AgCoPd6 [P4/mmm] by r²SCAN → ρλ figure of merit along the worst transport axis 16.2 ×10⁻¹⁶ Ω m²
C12H14BiBr5N2 [P21] by r2SCAN+rVV10 → number of electrons in occupied 6p states per Bi atom 1.7, occupied Bi 6p band centre relative to the VBM -2.97 eV, number of electrons in occupied 2p states per C atom 2.8, occupied C 2p band centre relative to the VBM -5.59 eV, number of electrons in occupied 4p states per Br atom 5.5, occupied Br 4p band centre relative to the VBM -1.17 eV
Au6CaSn [P-1] by r²SCAN → ε_2 at 0.5 eV excluding the intraband (Drude) term 81, ε_2 at 0.75 eV excluding the intraband (Drude) term 66, ε_2 at 1 eV excluding the intraband (Drude) term 50, ε_2 at 1.25 eV excluding the intraband (Drude) term 40, ε_2 at 1.5 eV excluding the intraband (Drude) term 27, ε_2 at 2 eV excluding the intraband (Drude) term 14
Cl8HfKNa2 [P2/m] by HSE → maximum absolute local magnetic moment on Cl (atomic-sphere integration) 0.33 μB